AlN(0001) with 3/4 ML of F (1 ML = one per top-layer Al atom), surface Al atom (bonded to 3 N; 1.8 Å below the adsorbate-free surface's top heavy atom; one of 2 alike) beside intact adsorbed aniline, coverage 1.00 × 10¹⁴ cm⁻² by HSE06 ΔSCF on r2SCAN+rVV10 geometries (remark: its lab check passed, but had no case like this; the slab has an unscreened polarization field; the slab's own field lowers the top's lines by roughly 0.55 eV against the substrate's; its calibration, in a metal, may not carry over; a bond of the surface opens) -> Al 2p3/2 binding energy (referenced to the vacuum level of the adsorbate-free surface, calibrated to one measured line) 80.66 eV